Computed values

## amorphous indium-gallium oxide (1:2 In:Ga), O atom (bonded to 1 In and 2 Ga at 1.87 to 2.19 Å), pristine structure from quench run 6
r²SCAN results
remark: such values missed their lab check; a learned potential made the glass
C_Q (e²qQ/h) of ¹⁷O: 5.02 MHz
asymmetry η$_Q$ of the quadrupole coupling tensor: 0.63

## c-In$_2$O$_3$, Au$_{\mathrm{In}}$ defect, In site in a shell of 6 O, mean radius 2.19 Å, charge states +1 and 0 with net moments of 1 μB and 0 μB respectively, the +1 state being metastable
DD-r²SCAN results
remark: one charge is never the lowest (negative U); such barriers missed their lab check, and real ones can be far lower
electron capture barrier E$_b$ (classical, CCD, initial charge state q = +1): 0.16 eV
Marcus activation energy for electron capture by the defect in charge state +1: 0.26 eV